Calculated properties

At the RPBE level, ordered Zr₀.₄Ti₀.₆N [I4/mmm, tetragonal] (biaxial ε∥ = -1.5%, (001) plane) shows a density of states within about 0.2 eV of the Fermi level of 0.422 states/eV per atom, an energy relative to the unstrained cell of 9.666 meV/atom and a mean in-plane stress, positive in tension of -9.530 GPa. According to PBE, HfZrTi₂Si₄ [Pm, monoclinic] has a computed band gap of 0.00 eV. At the PET-OMAD-S (machine-learned potential) level, InGaSeTe [Fmmm, orthorhombic] shows a lowest optical phonon at the zone centre (negative if imaginary) of -30.67 cm⁻¹. At the PBE level, Au₂In₃Sb [R3m, rhombohedral] (biaxial ε∥ = -0.75%, (0001) plane) (remark: doubtful) shows an energy relative to the unstrained cell of 0.556 meV/atom.